Calculated properties

rutile GeO2, N_O–N_O center, charge -1, spin 1/2, about C1 symmetry / r²SCAN on HSE06 geometries / total spin population on the Ge atoms: -0.02 electrons / total spin population on the N atoms: 0.91 electrons / total spin population on the O atoms: 0.11 electrons
C-type Y2O3, Ge_Y–N_O center, charge +3, spin 1/2, on the Y site with 6 O at a mean 2.28 Å, about C1 symmetry / HSE06 / total spin population on the Ge atoms: -0.01 electrons / total spin population on the N atoms: 0.72 electrons / total spin population on the O atoms: 0.27 electrons / total spin population on the Y atoms: 0.01 electrons
zinc-blende Si0.5Ge0.5, Sn_Ge–v_Si center, an ordered alloy, charge +1, spin 1/2, about Cs symmetry / DD-PBE0 on HSE06 geometries (remark: sensitive to the k-mesh) / total spin population on the Ge atoms: 0.60 electrons / total spin population on the Si atoms: 0.39 electrons / total spin population on the Sn atoms: 0.00 electrons
hexagonal La2O3, Ge_La–O_i center, charge +2, spin 1/2, about C1 symmetry / DD-PBE0 on HSE06 geometries / total spin population on the Ge atoms: 0.00 electrons / total spin population on the La atoms: 0.01 electrons / total spin population on the O atoms: 1.00 electrons